First-principles data

cubic CoNi₇ in Fm3̄m, no. 225 / PBEsol / mean density of states in a window of roughly ±0.2 eV centred on EF: 1.543 states/eV per atom / spin polarization P close to the Fermi level: -80.43 % / G_VRH: 111.7 GPa / polycrystalline Young's modulus (Hill): 289.1 GPa / second-order elastic constant C11: 324.8 GPa / second-order elastic constant C12: 187.9 GPa
TiZnIn2 in P4/mmm, on the lattice of ScZnIn2 / LDA / mean density of states in a window of roughly ±0.2 eV centred on EF: 0.442 states/eV per atom